Calculated properties

At the HSE level, the lithium interstitial in 4H-SiC (at the global minimum of its migration energy profile) (remark: a rival form or path lies close; not checked against measurements) shows a ΔV_rel (q = +1, E_F = E_V) of 4.6 Å³ and a charge-state +1 relaxation volume, Fermi level pinned to the conduction band edge of 5.0 Å³.
According to r²SCAN, F on O's site next to interstitial H in HfO2 (Pca21) (in its lowest form at each charge) (remark: the pair may not be bound; not checked against measurements) has a ΔV_rel (q = +2, E_F = E_V) of 2.8 Å³, a charge-state +2 relaxation volume, Fermi level pinned to the conduction band edge of 6.4 Å³, a change in formation energy per unit tensile biaxial strain in the (001) plane for charge state +2 with the Fermi level at the valence band maximum of -49 meV/% and a linear coefficient of E_f(ε) for uniaxial stress in the [100] direction, ε > 0 in tension, charge state +2, ε_F at the VBM of -55 meV/%.